{"compound": "TiAlAs₂", "space_group": "#36", "method": "r2SCAN+rVV10", "density [g/cm³]": 4.68, "energy above competing phases [meV/atom]": 211, "cohesive energy [eV/atom]": 4.33, "states at Fermi level [per eV per atom]": 0.16}
{"compound": "Li₃BiO₄", "space_group": "#13", "system": "spin polarisation off", "method": "DFT-r2SCAN", "density [g/cm³]": 5.96, "cohesive energy [eV/atom]": 3.95}
{"compound": "HfRu₅Cu₂", "space_group": "#143", "method": "DFT-r2SCAN", "density [g/cm³]": 11.97, "energy above competing phases [meV/atom]": 69, "cohesive energy [eV/atom]": 5.85, "states at Fermi level [per eV per atom]": 0.59}
{"compound": "Y₂C₃Sb", "space_group": "#14", "method": "r2SCAN+rVV10", "density [g/cm³]": 5.13, "energy above competing phases [meV/atom]": 93, "cohesive energy [eV/atom]": 6.36, "states at Fermi level [per eV per atom]": 0.23}
{"compound": "SiB₂O₅", "space_group": "#91", "system": "spin polarisation off", "method": "r2SCAN+rVV10", "density [g/cm³]": 2.16, "cohesive energy [eV/atom]": 6.66}
{"compound": "orthorhombic FeSe₂", "method": "DFT-PBEsol", "density [g/cm³]": 7.45, "energy above competing phases [meV/atom]": -136, "observed": "density 7.134 g/cm³ (300 K)"}
{"compound": "cementite-type Pd₃Si", "system": "spin polarisation off", "method": "DFT-r2SCAN", "density [g/cm³]": 9.94, "cohesive energy [eV/atom]": 4.85, "states at Fermi level [per eV per atom]": 0.203, "observed": "Pd3Si (Fe3C type, Pnma): density 10.12 g/cm³"}
{"compound": "Be2(BO3)(NO3)", "space_group": "P21", "method": "DFT-r2SCAN", "density [g/cm³]": 2.15, "energy above competing phases [meV/atom]": -44, "cohesive energy [eV/atom]": 5.51}